r2SCAN meta-GGA run on orthorhombic LaFe2Ga8 (Pbam) finished: E_form = -0.3 eV/atom
r2SCAN meta-GGA run on orthorhombic Hf4PtCu (Cmmm) finished: E_form = -0.5 eV/atom
r2SCAN+rVV10 run on Rb3La2AcTe6 (C2/m) finished: E_form = -1.7 eV/atom
r2SCAN+rVV10 run on tetragonal AgTeSe (I4mm) finished: E_form = 0.0 eV/atom
r2SCAN meta-GGA run on Mg5CuZn4 (P4/mmm) finished: E_form = -0.1 eV/atom
r2SCAN meta-GGA run on tetragonal Y2RuPd (P4/mmm) finished: E_form = -0.6 eV/atom
r2SCAN meta-GGA run on orthorhombic Yb2Os2O7 (Imma) finished: E_form = -2.1 eV/atom
r2SCAN+U run on CuTi2O2(PO4)2 (P21/c) finished: E_form = -2.6 eV/atom